Computed values

Within ωB97M-V/SMD//B3LYP-D4 with 12 explicit outer waters, [Ga(SO3)(H2O)5]+ in aqueous media (octahedral, singlet, ligand bound by 1 O; ligand, in any protonation state: sulfite) is found to have a total IAO charge on the outer water molecules of 0.43 e.

aqueous [SnCl2(H2O)4]²⁺ (octahedral, singlet) was studied in ωB97M-V/SMD//B3LYP-D4 with 12 explicit outer waters, where its total IAO charge on the outer water molecules equals 0.89 e.

[Mg(NH2OH)(OH)(H2O)4]+ in aqueous media (octahedral, singlet, ligand bound by 1 amine N, protonated at O on N; ligand, in any protonation state: hydroxylamine) was studied in ωB97M-V/SMD//B3LYP-D4 with 12 explicit outer waters, where its total IAO charge on the outer water molecules equals 0.23 e.

aqueous [Cr(OH)2(H2O)2] (square planar, quintet) was studied in ωB97M-V/SMD//B3LYP-D4 with 12 explicit outer waters, where its total IAO charge on the outer water molecules equals -0.15 e.

Within ωB97M-V/SMD//B3LYP-D4 with 12 explicit outer waters, [RuI(H2O)5]²⁺(aq) (octahedral, spin multiplicity 2) is found to have a total IAO charge on the outer water molecules of 0.83 e.

Within ωB97M-V/SMD//B3LYP-D4 with 12 explicit outer waters, aqueous [GaF(H2O)5]²⁺ (octahedral, singlet) is found to have a total IAO charge on the outer water molecules of 0.77 e.

Within ωB97M-V/SMD//B3LYP-D4 with 12 explicit outer waters, the neutral complex [Hf(C2H3O2)(OH)3(H2O)3] in water (capped octahedral, singlet, ligand bound by 1 carboxyl O; ligand, in any protonation state: acetate) is found to have a total IAO charge on the outer water molecules of -0.11 e.

Within ωB97M-V/SMD//B3LYP-D4 with 12 explicit outer waters, [SbOF(OH)4]²⁻ in aqueous solution (geometry: octahedral, multiplicity: 1) is found to have a total IAO charge on the outer water molecules of -0.64 e.

Within ωB97M-V/SMD//B3LYP-D4 with 12 explicit outer waters, [MoO3(C3H2O4)(H2O)]²⁻ in aqueous solution (octahedral, singlet, ligand bound by 2 carboxyl O; ligand, in any protonation state: malonate) is found to have a total IAO charge on the outer water molecules of -0.41 e.

aqueous [Pb(C2H6O7P2)(H2O)3] (roughly square pyramidal, singlet, ligand bound by 2 phosphoryl O, protonated at alcohol O and phosphoryl O ×2; ligand, in any protonation state: 1-hydroxyethane-1,1-diphosphonate) was studied in ωB97M-V/SMD//B3LYP-D4 with 12 explicit outer waters, where its total IAO charge on the outer water molecules equals 0.00 e.

[Sc(C2H5O7P2)(OH)(H2O)3]- (solvent: water) (octahedral, singlet, ligand bound by 2 phosphoryl O, protonated at alcohol O and phosphoryl O; ligand, in any protonation state: 1-hydroxyethane-1,1-diphosphonate) was studied in ωB97M-V/SMD//B3LYP-D4 with 12 explicit outer waters, where its total IAO charge on the outer water molecules equals -0.16 e.

Within ωB97M-V/SMD//B3LYP-D4 with 12 explicit outer waters, [Si(C4H3O5)(OH)3]²⁻ in aqueous solution (trigonal bipyramidal, singlet, ligand bound by 1 alcohol O and 1 carboxyl O; ligand, in any protonation state: L-malate) is found to have a total IAO charge on the outer water molecules of -0.47 e.